crystal, symmetry, case, functional, remark, a_iso(⁹¹Zr) [MHz]
m-ZrO2, -, "Ge_Zr center, charge +1, spin 1/2, about C1 symmetry, nucleus: Zr with 7 O at 2.02 to 2.29 Å, 2.14 Å from the atom with the most spin", r2SCAN on HSE06 geometries, the isotropic part is numerically unsure by about 3 MHz; the isotropic part lacks core polarization; in a test radical the isotropic part was over 25% off the all-electron value, 11.2
HfZrO4, Pc, "Ga on Hf's site, polar orthorhombic phase, Hf and Zr in alternate (001) planes, charge +1, spin 1, about C1 symmetry, nucleus: Zr with 7 O at 2.02 to 2.35 Å, 2.35 Å from the atom with the most spin", DD-PBE0 on HSE06 geometries, "a lower, rearranged state exists; the isotropic part is numerically unsure by about 3 MHz; the isotropic part lacks core polarization", 4.39